At the vdW-DF-C09 level, a neutral Cu vacancy in TiCuAl [I4mm] (27-atom cell) shows a density of states within about 0.4 eV of the Fermi level of 0.760 states/eV per atom.
At the DFT-PBEsol level, PtPd(11-20) [P-6m2, #187] (4.1 Å film) (remark: doubtful) shows a density of states within about 0.2 eV of the Fermi level of 2.400 states/eV per atom.
At the MACE-MPA-0 (machine-learned potential) level, the (100) surface of HfNb2IrO8 [Cmmm] (10.2 Å film) shows a surface energy of 1.2 J/m2.
At the r2SCAN0 level, substitutional Re on the Ge site in GeS₂ [P4₂/nmc, #137] (1 in 8) shows a calculated widest gap near the Fermi level of 1.281 eV, a calculated gap between filled and empty levels of 1.281 eV, a net spin moment of the cell of 1 μB and a largest spin moment on one atom of 0.520 μB. Experimentally, undoped GeS2 (amorphous) has an optical gap of 3.07 eV (298 K, Tauc gap).
According to SevenNet-l3i5 (machine-learned potential), Zr₂Pd₂AlSb(110) [I-42d, #122] (11.0 Å film) has a surface energy of 1.3 J/m2.
At the HISS level, Sb substituting for Se in a sheet of BiSeBr (1 in 12) (remark: doubtful) shows an ionization energy of 6.6 eV.
According to rVV10, a neutral Ge antisite on the Se site (site 5 of 5) in Sn₃Ge₂Se₁₀ [P-3m1, #164] (45-atom cell) has a density of states within about 0.4 eV of the Fermi level of 0.320 states/eV per atom.
According to DFT-PBEsol, the (010) surface of Cu2SiSeTe2 [Cmc21] (3.5 Å film) has a surface energy of 0.3 J/m2.
At the DFT-r2SCAN level, Zr₂Ti₂Fe₂As₃ [Amm2, #38] shows an elastic Debye temperature of 430.1 K.
At the mBEEF level, Ga₄NPAs₂ [Amm2, #38] shows a calculated gap between filled and empty levels of 0.000 eV.
At the HSEsol level, TmMnO₃ [Pnma, #62] shows a net magnetic moment of 1.2 μB/atom.
At the DFT-r2SCAN level, Mn substituting for Fe in Cr7Fe [R-3m] (1 in 4) shows a density of states within about 0.4 eV of the Fermi level of 0.769 states/eV per atom, a spin polarisation near the Fermi level of 15.76 %, a net spin moment of the cell of 7.301 μB and a largest spin moment on one atom of 2.327 μB.